DFT results

PBEsol ΔSCF on r²SCAN+rVV10 geometries gives a surface Hf atom (bonded to 5 O and F, and to N of the adsorbate; 3.4 Å below the adsorbate-free surface's top heavy atom) beside intact adsorbed SiMe2(NMe2)2 on am-HfO2 with a surface F concentration of 6.7 at./nm² (surface concentration Γ = 0.84 nm⁻²) (remark: its lab check passed, but had no case like this; one small patch, and a learned potential made the glass; the surface is metastable, as it has a lower form; less sure for a transition metal in a compound) a core-level Hf 4f7/2 binding-energy shift (relative to the substrate's own line) of 0.41 eV.